compound & space group & system & functional & remark & E_surf [J m-2] \\
\hline
CdZn7S8(110) surface & F-43m, #216 & - & r²SCAN & - & 0.52 \\
RbTiWO5F(100) surface & Ima2, #46 & - & r²SCAN & perhaps lowered by a distortion & 0.71 \\
SrPdCd2(130) surface & Cmcm, #63 & - & r²SCAN & - & 0.75 \\
Be8Cd8Ge16BiP31(110) surface & P1, #1 & - & r²SCAN & may be polar & 0.84 \\
RbHoP2O7(100) surface & P2_1/c, #14 & - & r2SCAN+rVV10 & - & 0.77 \\
Mg2RhCu3(10-17) surface & R-3m, #166 & - & r2SCAN+rVV10 & - & 1.75 \\
Ho3Cu3Sb4 & I-43d & (310) surface & r²SCAN & - & 1.10 \\
W3Cr(331) surface & Fm-3m, #225 & - & r²SCAN & - & 3.56 \\
La3Ni3Sn4 & I-43d & (321) surface, no spin & r²SCAN & - & 0.96 \\
CaRh3Si2 & Imma & (101) surface & r²SCAN & - & 1.75 \\
Li2FeAlO4(111) surface & C222_1, #20 & - & r2SCAN+U & may be polar & 1.40 \\
Ni2SnP & Pnma & (100) surface, no spin & r²SCAN & - & 0.97 \\
Sc16Co24Ir7Pd(100) surface & C2/m, #12 & - & r²SCAN & - & 2.07 \\
BaGa2Se4(011) surface & Cccm, #66 & - & r2SCAN+rVV10 & - & 0.37 \\
LuZnFeO4 & R3m & (10-11) surface & r2SCAN+U & may be polar & 1.17 \\
InBr(150) surface & Cmcm, #63 & - & r2SCAN+rVV10 & - & 0.27 \\
MgCd7In16Br32(001) surface & C2/m, #12 & - & r²SCAN & - & 0.11 \\
ThCu4Zn2(110) surface & I4/mmm, #139 & - & r²SCAN & - & 1.42 \\
ZnAl4As4Se(11-23) surface & R3m, #160 & - & r²SCAN & may be polar & 0.90 \\
AgIn(210) surface & Pnma, #62 & - & r²SCAN & - & 0.53 \\
Cu2ZnSnTe2Se2(100) surface & C2, #5 & - & r2SCAN+rVV10 & - & 0.45 \\
MnNiAl2 & I4/mmm & (100) surface & r²SCAN & - & 1.59 \\
Sn7SbO16(010) surface & Immm, #71 & - & r²SCAN & - & 1.10 \\
GaOF(100) surface & Pnma, #62 & - & r²SCAN & - & 0.54 \\